Computed values

[DFT-PBE] Cu2Al3 (P-3m1), neutral O interstitial, 30-atom cell: largest atomic shift in the host crystal = 0.424 Å
[AM05] SnSi7 (P-43m), neutral Sn vacancy, 32-atom cell, Sn-rich (remark: doubtful: it includes the strain energy of another functional's geometry): formation enthalpy = 3.3 eV
[DFT-r2SCAN] zinc blende GaAs(1 1 0) slab (F-43m, #216), film thickness 18.4 Å: electron affinity (EA) = 4.0 eV; vs experimental value: electron affinity 4.07 eV (single crystal, (110) face, photoelectric threshold minus gap)
[DFT-PBEsol] TaTiSi2 (tantalum titanium silicide) (Pmc21, #26), (0 1 0) surface plane, film thickness 10.0 Å: surface formation energy = 2.7 J m⁻²
[DFT (LDA)] intermetallic CuAl3 (P4/mmm, #123), neutral Al vacancy defect (VAl) (next to 8 Al and 4 Cu), 32 atoms/cell (remark: doubtful): near-Fermi-level density of states (DOS, window half-width ≈ 0.4 eV) = 0.372 states/eV per atom
[DFT-HSE06] BiScSn2Sb2Te8, 2D form (remark: doubtful): ionization potential (IP) = 5.3 eV
[PBE+D3(BJ)] ordered Cd0.5Zn0.5O(11-20) slab (R3m, #160), film thickness 3.4 Å: ionization potential (IP) = 5.5 eV
[DFT-r2SCAN] Li2ZrN2 (lithium zirconium nitride) (P-3m1, #164), neutral Zr vacancy defect (VZr), 45 atoms/cell (remark: doubtful: the moment doesn't fit the electron count, so bands are partly filled on this k-mesh): total spin magnetic moment of the cell = 3.553 Bohr magnetons, largest single-site spin moment (m_max) = 0.313 Bohr magnetons